First-principles data

compound  theory  Ru-P bond length in the transition state (breaking bond) [Å]  rigid-slab imaginary frequency at the first-order saddle point, given as a positive number [cm-1]  total net Bader charge of the adsorbed species in the TS geometry [e]  E_ZPE(TS) − E_ZPE(IS) [eV]
elementary step Ru(PF2)(PF3)* + * → Ru(PF3)* + PF2* on Ru(0001)  rev-vdW-DF2  2.67  12  -0.32  -0.02